Simulation summary

| compound | symmetry | system | theory | result |
|---|---|---|---|---|
| PrErS3 | P21/m | (1 0 -3) slab | DFT (r2SCAN) | surface energy σ 0.69 J m-2 |
| RhSnSb | F-43m | - | DFT (r2SCAN) | calculated E_g 0.00 eV |
| SrPb6Cu2S8 | C222 | - | hybrid DFT (HSE06) | calculated E_g 1.27 eV |
| Cu6AuGa3Al4O14 | R3 | - | hybrid DFT (HSE06) | calculated smallest valence-to-conduction band separation at the same k-point 3.28 eV |
| Cu3PaTe4 | P-43m | - | r2SCAN+rVV10 | modulus of rigidity (G) 15 GPa; E 39 GPa |
| Ni3Pd2Ga10 | R-3m | (01-15) slab, NM calculation | DFT (r2SCAN) | work function φ 4.44 eV |
| ThPd3 | P63/mmc | - | DFT (r2SCAN) | density 12.34 g cm⁻³; energy above the convex hull of competing phases 9 meV atom⁻¹; crystal binding energy relative to isolated atoms 5.50 eV per atom; density of states at the Fermi level 0.30 per eV per atom |
| Ta2WMo2O14 | C2/m | (0 0 1) slab | band alignment in G0W0 (on r2SCAN's bands) | G0W0 ionization potential 9.71 eV; one-shot GW electron affinity at the most stable facet 6.16 eV |
| Ti2OsIr2Ge2 | F-43m | - | DFT (r2SCAN) | average volume per atom 15.5 Å^3/atom |
| Zr3Si2 | P4/mbm | (3 1 0) slab | DFT (r2SCAN) | work function φ 3.78 eV |
| perovskite HgTiO3 | R-3c | - | DFT (r2SCAN) | modulus of rigidity (G) 87 GPa; E 230 GPa |
| YAsP4 | P21/m | - | DFT (r2SCAN) | modulus of rigidity (G) 44 GPa; E 110 GPa |